Computed values

r2SCAN meta-GGA gives Mg1 O2 Zn1 (space group No. 129) a volume of 9.5 Å³ per atom. DD-r2SCANH with spin-orbit coupling gives Li2 Mg2 Si1 Sr2 Te3 (space group No. 164) a calculated band gap of 1.51 eV. r2SCAN meta-GGA gives Ca3 Cd2 Ga9 (space group No. 71) a shear modulus of 21 GPa and a Young's modulus of 57 GPa. r2SCAN meta-GGA gives the (001) face of B2 Co2 Sc1 (space group No. 139) (nonmagnetic calculation) a surface energy of 2.32 J/m².